DFT results

- Ga3PTe3 [Cm], electrons: r2SCAN with spin–orbit coupling (remark: The undoped crystal's own electrons and holes change the coefficient by 10 μV/K or more up to 10¹⁸ per cm³ at 300 K, up to 10¹⁹ at 600 K and up to 10²⁰ at 900 K, and the second set's often at heavier doping and lower temperature too. Those values hang on the gap, and on giving electrons and holes the same relaxation time. r2SCAN usually makes a gap too narrow. HSE06 gives these bands a gap of 0.38 eV) (S²σ/τ)_max at room temperature 7.6 ×10¹⁰ W/(m K² s), (S²σ/τ)_max at T = 600 K 26 ×10¹⁰ W/(m K² s), (S²σ/τ)_max at T = 900 K 47 ×10¹⁰ W/(m K² s)
- CdZnSe2 [P-4m2], hole-type charge carriers: r2SCAN with spin–orbit coupling (S²σ/τ)_max at room temperature 6.9 ×10¹⁰ W/(m K² s), (S²σ/τ)_max at T = 600 K 24 ×10¹⁰ W/(m K² s), (S²σ/τ)_max at T = 900 K 50 ×10¹⁰ W/(m K² s)
- BaZn2(BO3)2 [P2_12_12_1], electrons as charge carriers: HSE06 with spin–orbit coupling (S²σ/τ)_max at room temperature 2.9 ×10¹⁰ W/(m K² s), (S²σ/τ)_max at T = 600 K 7.9 ×10¹⁰ W/(m K² s), (S²σ/τ)_max at T = 900 K 14 ×10¹⁰ W/(m K² s)
- CdZnSn2As4 [I-4], hole-type charge carriers: HSE06 with spin–orbit coupling (PF/τ)_max (300 K, abs(S) ≥ 100 μV/K) 5.6 ×10¹⁰ W/(m K² s), (PF/τ)_max (600 K, abs(S) ≥ 100 μV/K) 26 ×10¹⁰ W/(m K² s)
- Sr4SbNTe [Cmcm], electrons as charge carriers: HSE06 with spin–orbit coupling (S²σ/τ)_max at room temperature 2.7 ×10¹⁰ W/(m K² s), (S²σ/τ)_max at T = 600 K 7.4 ×10¹⁰ W/(m K² s), (S²σ/τ)_max at T = 900 K 13 ×10¹⁰ W/(m K² s)
- TcP3 [Pnma], hole-type charge carriers: HSE06 with spin–orbit coupling (S²σ/τ)_max at room temperature 6.9 ×10¹⁰ W/(m K² s), (S²σ/τ)_max at T = 600 K 21 ×10¹⁰ W/(m K² s), (S²σ/τ)_max at T = 900 K 36 ×10¹⁰ W/(m K² s)
- AgGeNbO5 [C2/c], hole-type charge carriers: HSE06 with spin–orbit coupling (remark: The holes are so heavy that they may hop rather than move in bands, which the calculation assumes) (S²σ/τ)_max at room temperature 14 ×10¹⁰ W/(m K² s), (S²σ/τ)_max at T = 600 K 13 ×10¹⁰ W/(m K² s), (S²σ/τ)_max at T = 900 K 12 ×10¹⁰ W/(m K² s)
- NbO2F [Ima2], electrons as charge carriers: HSE06 with spin–orbit coupling (S²σ/τ)_max at room temperature 15 ×10¹⁰ W/(m K² s), (S²σ/τ)_max at T = 600 K 30 ×10¹⁰ W/(m K² s), (S²σ/τ)_max at T = 900 K 48 ×10¹⁰ W/(m K² s)
- CaLaAl3O7 [P2_1], electrons as charge carriers: HSE06 with spin–orbit coupling (S²σ/τ)_max at room temperature 3.0 ×10¹⁰ W/(m K² s), (S²σ/τ)_max at T = 600 K 7.8 ×10¹⁰ W/(m K² s), (S²σ/τ)_max at T = 900 K 13 ×10¹⁰ W/(m K² s)
- beta-SeO2 [Pmc21], holes: r2SCAN with spin–orbit coupling (S²σ/τ)_max at room temperature 6.9 ×10¹⁰ W/(m K² s), (S²σ/τ)_max at T = 600 K 19 ×10¹⁰ W/(m K² s), (S²σ/τ)_max at T = 900 K 27 ×10¹⁰ W/(m K² s)
- HgCdTe2 [R3m], hole-type charge carriers: r2SCAN with spin–orbit coupling (remark: The undoped crystal's own electrons and holes change the coefficient by 10 μV/K or more up to 10¹⁹ per cm³ at 300 K, up to 10¹⁹ at 600 K and up to 10²⁰ at 900 K, and the second set's often at heavier doping and lower temperature too. Those values, of which some even have their sign reversed, hang on the gap, and on giving electrons and holes the same relaxation time. r2SCAN can close a real gap. HSE06 gives these bands a gap of 0.32 eV) (S²σ/τ)_max at room temperature 4.6 ×10¹⁰ W/(m K² s), (S²σ/τ)_max at T = 600 K 14 ×10¹⁰ W/(m K² s), (S²σ/τ)_max at T = 900 K 26 ×10¹⁰ W/(m K² s)
- Mg2C3 [C2/m], hole-type charge carriers: r2SCAN with spin–orbit coupling (S²σ/τ)_max at room temperature 17 ×10¹⁰ W/(m K² s), (S²σ/τ)_max at T = 600 K 51 ×10¹⁰ W/(m K² s), (S²σ/τ)_max at T = 900 K 84 ×10¹⁰ W/(m K² s)